DFT results

Task: estimate the hybrid DFT (HSE06) result for interstitial H near the a-HfO₂/a-InGaZn₄O₇ interface (0.7 Å into the amorphous HfO2 from interface 2, bonded to 1 O at charge +1, bonded to 1 In + 1 Zn at charge -1) (remark: one site in one model; one charge is only metastable; its depth differs with its charge; this method missed its lab check).
Answer: transition level above valence band of amorphous InGaZn4O7 (+1/-1) 3.55 eV, transition level below conduction band of amorphous InGaZn4O7 (+1/-1) -1.08 eV, transition level above valence band of amorphous HfO2 (+1/-1) 3.55 eV and transition level below conduction band of amorphous HfO2 (+1/-1) 2.01 eV

Task: estimate the hybrid DFT (HSE06) result for interstitial O near the a-Al₂O₃/a-InGaZn₄O₇ interface (2.5 Å into the amorphous InGaZn4O7 from interface 2, bonded to 3 In at charge 0, bonded to 3 In at charge -2) (remark: one site in one model; a metastable level; the glass itself may hold the carrier; the defect moves or rebonds away from this site; this method missed its lab check).
Answer: transition level above valence band of amorphous InGaZn4O7 (0/-1) 2.26 eV, transition level below conduction band of amorphous InGaZn4O7 (0/-1) 0.22 eV, transition level above valence band of amorphous Al2O3 (0/-1) 2.43 eV and transition level below conduction band of amorphous Al2O3 (0/-1) 3.01 eV